First-principles data

[PBE0-D3(BJ)//ωB97X-D3(BJ) (ωB97X-V for some structures)] reactant complex of the gas-phase reaction Ru(cymene) + Si(OH)4 → RuH(OSi(OH)3)(cymene), triplet; second reactant: a molecular model of a silanol, in a model with no Si-H; surface modeled: silica; cymene: p-cymene (remark: not checked against measurements): enthalpy at 298 K relative to the separated reactants = -72.2 kJ/mol
[ωB97M-V//ωB97X-D3(BJ)] reactant complex of the gas-phase ligand exchange SiH3N(CH3)2 + AlH3 → SiH4 + AlH2(N(CH3)2), 2S+1 = 1 (remark: not checked against measurements): enthalpy at 298 K relative to the separated reactants = -113.0 kJ/mol
[ωB97M-V//ωB97X-D3(BJ)] the product complex of the gas-phase ligand exchange GaF3 + SiH2Cl2 → GaHF2 + SiHCl2F, singlet (remark: not checked against measurements): enthalpy at 298 K relative to the separated reactants = -132.7 kJ/mol
[r²SCAN-D4//ωB97X-D3(BJ)] the reactant complex of the gas-phase abstraction CuCl + SiCl3 → Cu + SiCl4, doublet (remark: not checked against measurements): enthalpy at 298 K relative to the separated reactants = -161.1 kJ/mol
[r²SCAN-D4//ωB97X-D3(BJ)] pre-reactive complex in the gas-phase insertion reaction of Nb(CH₃)₃Cl₂ with SiH₂ to give Nb(SiH₂Cl)(CH₃)₃Cl, 2S+1 = 1 (remark: not checked against measurements): enthalpy at 298 K relative to the separated reactants = -106.4 kJ/mol
[PW6B95-D3(BJ)//ωB97X-D3(BJ)] intermediate in the gas-phase ligand metathesis RhCl(CO)₂ + SiH(CH₃)₃ → RhH(CO)₂ + SiCl(CH₃)₃, singlet, of the bonds the reaction breaks or makes it has only Rh-Cl (old) and Rh-H (new) (remark: not checked against measurements): enthalpy at 298 K relative to the separated reactants = -86.4 kJ/mol
[PW6B95-D3(BJ)//ωB97X-D3(BJ)] the reactant complex of the gas-phase protolysis NbF5 + N2H4 → Nb(NH2NH)F4 + HF, singlet (remark: not checked against measurements): enthalpy at 298 K relative to the separated reactants = -119.2 kJ/mol
[PW6B95-D3(BJ)//ωB97X-D3(BJ)] precomplex for the vapor-phase conversion of MoCl₅ and SiH₃NHSiH₃ into Mo(N(SiH₃)₂)Cl₄ and HCl, doublet; second reactant: a molecular model of an imide bridge; surface modeled: silicon nitride (remark: not checked against measurements): enthalpy at 298 K relative to the separated reactants = -67.8 kJ/mol
[r²SCAN-D4//ωB97X-D3(BJ)] product complex of the gas-phase ligand exchange Rh(hfac)(CO)2 + Al(CH3)3 → Rh(CH3)(CO)2 + Al(hfac)(CH3)2, singlet; hfac: hexafluoroacetylacetonate (remark: not checked against measurements): enthalpy at 298 K relative to the separated reactants = -161.0 kJ/mol
[r²SCAN-D4//ωB97X-D3(BJ)] the product complex of the gas-phase protolysis Ir(acac)(cod) + HCl → Ir(cod)Cl + Hacac, singlet; Hacac: acetylacetone (enol), acac: acetylacetonate, cod: 1,5-cyclooctadiene (remark: not checked against measurements): enthalpy at 298 K relative to the separated reactants = -47.0 kJ/mol
[ωB97M-V//ωB97X-D3(BJ)] reactant complex of the gas-phase abstraction Rh(cod)Cp + OH → Rh(cyclo[CH2CH2CHCHCH2CHCHCH])Cp + H2O, doublet; cod: 1,5-cyclooctadiene (remark: not checked against measurements): enthalpy at 298 K relative to the separated reactants = -66.6 kJ/mol
[r²SCAN-D4//ωB97X-D3(BJ)] pre-reactive complex in the gas-phase reaction of Al(CH₃)₃ with Si(O)(OSiH₃)₃ to give Al(CH₂)(CH₃)₂ and Si(OH)(OSiH₃)₃, doublet; second reactant: a molecular model of a non-bridging oxygen, which is an Si-O radical; surface modeled: silica (remark: not checked against measurements): enthalpy at 298 K relative to the separated reactants = -286.8 kJ/mol
[PBE0-D3(BJ)//ωB97X-D3(BJ)] pre-reaction complex of the gas-phase ligand exchange MoO₂Br₂ + Al(C₂H₅)₃ → MoO₂(C₂H₅)Br + Al(C₂H₅)₂Br, 2S+1 = 1 (remark: not checked against measurements): enthalpy at 298 K relative to the separated reactants = -57.1 kJ/mol
[ωB97M-V//ωB97X-D3(BJ)] pre-reactive complex in the gas-phase reaction of MoCl₅ with HN(CH₃)₂ forming Mo(N(CH₃)₂)Cl₄ and HCl, doublet state (remark: not checked against measurements): enthalpy at 298 K relative to the separated reactants = -117.4 kJ/mol
[ωB97M-V//ωB97X-D3(BJ)] entrance-channel complex of the gas-phase Zn(CH₃)₂ + H → Zn(CH₂)(CH₃) + H₂ abstraction, doublet state (remark: not checked against measurements): enthalpy at 298 K relative to the separated reactants = -31.8 kJ/mol
[ωB97M-V//ωB97X-D3(BJ)] reactant complex of the gas-phase reaction Ru(cyclo[CHCHCHCHN])(EtCp) + Si(OH)(OSiH3)3 → Ru(EtCp)(OH) + Si(OSiH3)3(cyclo[NCHCHCHCH]), singlet; second reactant: a molecular model of a lone silanol; surface modeled: silica (remark: not checked against measurements): enthalpy at 298 K relative to the separated reactants = -58.6 kJ/mol
[PW6B95-D3(BJ)//ωB97X-D3(BJ)] product complex of the gas-phase silylation Al(N(CH3)2)3 + SiH4 → Al(N(CH3)2)2(SiH3) + HN(CH3)2, 2S+1 = 1 (remark: not checked against measurements): enthalpy at 298 K relative to the separated reactants = -32.1 kJ/mol
[ωB97M-V//ωB97X-D3(BJ)] an intermediate of the gas-phase silylation Pt(CH3)2(cod) + Si2H6 → Pt(SiH3)(CH3)(cod) + SiH3CH3, singlet, whose only reacting bonds are the old Pt-C and the new Pt-Si; cod: 1,5-cyclooctadiene (remark: not checked against measurements): enthalpy at 298 K relative to the separated reactants = -49.9 kJ/mol
[r²SCAN-D4//ωB97X-D3(BJ)] pre-reaction complex of the gas-phase silylation NiCl₂ + Si₂H₆ → Ni(SiH₃)Cl + SiH₃Cl, S = 1 (remark: not checked against measurements): enthalpy at 298 K relative to the separated reactants = -40.9 kJ/mol
[PW6B95-D3(BJ)//ωB97X-D3(BJ)] reactant complex of the gas-phase oxidative addition Ru(dmbd)(CO)2 + SiH2Cl2 → Ru(SiH2Cl)(dmbd)Cl(CO)2, singlet; dmbd: 2,3-dimethylbutadiene (remark: not checked against measurements): enthalpy at 298 K relative to the separated reactants = -119.7 kJ/mol
[PBE0-D3(BJ)//ωB97X-D3(BJ)] post-reaction complex of the abstraction MoOF₄ + SiCl₃ → MoOF₃ + SiCl₃F in the gas phase, doublet state (remark: not checked against measurements): enthalpy at 298 K relative to the separated reactants = -234.2 kJ/mol
[r²SCAN-D4//ωB97X-D3(BJ)] the reactant complex of the gas-phase abstraction CoCl2 + CH3 → CoCl + CH3Cl, triplet (remark: not checked against measurements; spin-contaminated): enthalpy at 298 K relative to the separated reactants = -129.5 kJ/mol
[PBE0-D3(BJ)//ωB97X-D3(BJ)] reactant complex of the gas-phase ligand exchange MoH2Cp2 + Al(CH3)3 → MoH(CH3)Cp2 + AlH(CH3)2, 2S+1 = 1 (remark: not checked against measurements): enthalpy at 298 K relative to the separated reactants = -74.1 kJ/mol
[ωB97M-V//ωB97X-D3(BJ)] encounter complex in the gas-phase protolytic reaction of WO₂Cl₂ with N₂H₄ yielding WO₂(NH₂NH)Cl and HCl, 2S+1 = 1 (remark: not checked against measurements): enthalpy at 298 K relative to the separated reactants = -97.0 kJ/mol
[PBE0-D3(BJ)//ωB97X-D3(BJ)] post-reaction complex for the gas-phase silyl transfer MoCl₄ + Si₂H₆ → Mo(SiH₃)Cl₃ + SiH₃Cl, S = 1 (remark: not checked against measurements): enthalpy at 298 K relative to the separated reactants = -9.9 kJ/mol
[PBE0-D3(BJ)//ωB97X-D3(BJ)] intermediate in the gas-phase ligand metathesis TiI₄ + AlH₃ → TiHI₃ + AlH₂I, in the singlet state, with the new bonds and those yet to be cleaved (remark: not checked against measurements): enthalpy at 298 K relative to the separated reactants = -110.7 kJ/mol
[ωB97M-V//ωB97X-D3(BJ)] intermediate of the gas-phase ligand exchange Rh(acac)(cod) + AlH3 → RhH(cod) + AlH2(acac), singlet, with both the old and the new bonds; acac: acetylacetonate, cod: 1,5-cyclooctadiene (remark: not checked against measurements): enthalpy at 298 K relative to the separated reactants = -145.5 kJ/mol
[PW6B95-D3(BJ)//ωB97X-D3(BJ)] an intermediate of the gas-phase ligand exchange ZrCl4 + Al(C2H5)3 → Zr(C2H5)Cl3 + Al(C2H5)2Cl, singlet, with both the old and the new bonds (remark: not checked against measurements): enthalpy at 298 K relative to the separated reactants = -98.2 kJ/mol
[ωB97M-V//ωB97X-D3(BJ)] pre-reaction complex of the gas-phase ligand exchange Co(CH₂CHCH₂)(CO)₃ + Al(CH₃)₂Cl → CoCl(CO)₃ + Al(CH₂CHCH₂)(CH₃)₂, 2S+1 = 1 (remark: not checked against measurements): enthalpy at 298 K relative to the separated reactants = -40.5 kJ/mol
[r²SCAN-D4//ωB97X-D3(BJ)] intermediate in the gas-phase ligand metathesis MoF₆ + Al(CH₃)₂Cl → MoClF₅ + Al(CH₃)₂F, in the singlet state, with the new bonds and those yet to be cleaved (remark: not checked against measurements): enthalpy at 298 K relative to the separated reactants = -38.7 kJ/mol
[r²SCAN-D4//ωB97X-D3(BJ)] reactant complex of the gas-phase ligand exchange SiH(N(CH3)2)3 + AlH3 → SiH2(N(CH3)2)2 + AlH2(N(CH3)2), 2S+1 = 1 (remark: not checked against measurements): enthalpy at 298 K relative to the separated reactants = -112.7 kJ/mol
[PBE0-D3(BJ)//ωB97X-D3(BJ)] pre-reactive complex for the oxidative addition reaction Pt(PF₃)₃ + Si₂H₆ → Pt(SiH₃)₂(PF₃)₃ in the gas phase, 2S+1 = 1 (remark: not checked against measurements): enthalpy at 298 K relative to the separated reactants = -46.4 kJ/mol